formula	space group	system	functional	eQV_zz/h for ³⁵Cl [MHz]	spin-up minus spin-down electron count in the atom's Voronoi cell [electrons]
β-Ga2O3	C2/m	Ca on Ga's site next to Cl on O's site, charge +2, spin 1, on the Ga site with 4 O at a mean 1.84 Å and the O site with 3 Ga at a mean 1.91 Å, about C1 symmetry, nucleus: Cl with 2 Ga at 2.36 Å and 1 Ca at 2.60 Å, part of the defect, 3.13 Å from the atom with the most spin	PBEsol on HSE06 geometries	15.2	0.010
4H-SiC	-	C_Si-Cl_C pair, 4H polytype, charge +2, spin 1/2, on the hexagonal site of Si and the quasi-cubic site of C, about Cs symmetry, nucleus: Cl with 3 Si at 2.22 to 2.27 Å and 1 C at 2.53 Å, part of the defect, 2.53 Å from the atom with the most spin	PBEsol on HSE06 geometries	24.3	0.021